crystal & space group & system & method & result \\
\hline
A15 niobium-germanium & - & - & vdW-DF3-opt1 & mean density of states in a window of roughly ±0.4 eV centred on EF 1.110 states/eV per atom \\
La2AuZn4Al3 intermetallic & P-4m2 & - & r2SCAN+SOC & mean density of states in a window of roughly ±0.4 eV centred on EF 0.436 states/eV per atom \\
B2 rhodium aluminide & Pm-3m & Ti substitutional on Rh (TiRh), substituted fraction x = 1/16 & r²SCAN & mean density of states in a window of roughly ±0.4 eV centred on EF 0.308 states/eV per atom; spin polarisation near the Fermi level 24.40 %; net spin magnetic moment per cell 2.663 Bohr magnetons; highest spin moment of any atom 1.399 Bohr magnetons \\
Pd5SnSe (palladium tin selenide) & P4/mmm & - & rev-vdW-DF2 & mean density of states in a window of roughly ±0.4 eV centred on EF 0.574 states/eV per atom \\